Calculated properties

compound & space group & system & method & remark & result \\
\hline
In5GaN6 & R3, no. 146 & neutral v_In (site 1 of 3), supercell of 24 atoms & WC & - & cell spin magnetic moment 3 μ_B; max. atomic spin moment m_s 0.779 μ_B \\
Nb5Mo4 & I4/mmm, no. 139 & - & HSE03 & - & near-Fermi-level density of states (DOS, window half-width ≈ 0.2 eV) 0.625 states/eV per atom \\
In2Ga2PAs3 & P-4m2, no. 115 & neutral P_In, 32-atom supercell, referenced to the pure elements & DFT-PBEsol & - & E_f 2.08 eV \\
Na5HCl4 & I4/mmm, no. 139 & - & DFT-HSE06 & - & calculated band gap 4.69 eV \\
MgSnO2 & Aem2, no. 39 & neutral O_i, supercell of 32 atoms & r2SCAN+D3(BJ) & - & calculated largest eigenvalue gap in the neighborhood of the Fermi level 0.495 eV; calculated electronic gap between occupied and empty levels 0.461 eV \\
Ag4HgGe2S7 & Cc, no. 9 & Pt_Ag (site 4 of 4), 1 out of 8 & r2SCANh & - & calculated largest eigenvalue gap in the neighborhood of the Fermi level 0.813 eV; calculated electronic gap between occupied and empty levels 0.813 eV; cell spin magnetic moment 1 μ_B; max. atomic spin moment m_s 0.481 μ_B \\
CaY2Ag6 & P6/mmm, no. 191 & (10-10) face, film 7.0 angstroms in thickness & r2SCAN+SOC & - & near-Fermi-level density of states (DOS, window half-width ≈ 0.2 eV) 0.515 states/eV per atom \\
ordered Hf0.25Ti1.75N & Imm2, no. 44 & (0 1 0) face, film 10.4 angstroms in thickness & vdW-DF-C09 & - & work function 3.00 eV \\
MoCoNi2Si5 & Imm2, no. 44 & - & DFT (LDA) & doubtful: it includes the strain energy of another functional's geometry & E_form -0.40 eV atom⁻¹ \\
La2Pd5Ge2 & P4/mmm, no. 123 & neutral v_La (12-fold site), supercell of 36 atoms & DFT-HSE06 & - & near-Fermi-level density of states (DOS, window half-width ≈ 0.4 eV) 0.435 states/eV per atom \\
Nb8Mn & I4/mmm, no. 139 & neutral v_Nb (14-fold site), supercell of 27 atoms & HSE12s & doubtful & near-Fermi-level density of states (DOS, window half-width ≈ 0.4 eV) 0.917 states/eV per atom \\
SrMg5In2 & Immm & Ge substituting for In, 1 in 6 & DFT-r2SCAN & - & ΔE_sub -0.35 eV \\
AuCu2Zn & Pmm2, no. 25 & (1 1 0) face, film 8.7 angstroms in thickness & MACE-MPA-0 (machine-learned potential) & - & E_surf 0.84 J/m² \\
ScAu2Zn2Ga & P-3m1 & (11-20) surface, 6.7 Å film & DFT-r2SCAN & - & near-Fermi-level density of states (DOS, window half-width ≈ 0.2 eV) 0.430 states/eV per atom \\
MgPbSnS3 & P3m1 & neutral Mg vacancy, 24-atom cell, from the pure elements & DFT-r2SCAN & - & E_f 2.50 eV \\
HgZnS2 & Pna21 & (010) surface, 4.0 Å film & HISS & - & ionization potential (IP) 6.96 eV \\